Simulation summary

When AlYS<sub>3</sub> [Ama2, #40] is calculated with r2SCAN+rVV10, the avg. intralayer electron eff. mass is 0.52 mₑ.
We ran r2SCAN+rVV10 on GaInS<sub>3</sub> [R3m, #160] and found that its avg. intralayer electron eff. mass is 0.18 mₑ.